Simulation summary

Calculations on substitutional Ag on the Si site (Ag$_{Si}$) in 4H-silicon carbide (4H polytype, charge -1, spin 1, on the hexagonal site of Si, about C3v symmetry, nucleus: C with 4 Si at 1.88 to 1.89 Å, 2.91 Å from the atom with the most spin, mean of 3 alike) with PBEsol on HSE06 geometries yield an isotropic ¹³C hyperfine coupling a of 3.19 MHz, an axial ¹³C hyperfine coupling b (A∥ = a + 2b) of 1.19 MHz and a net spin on the atom (in its Voronoi cell) of 0.021 electrons.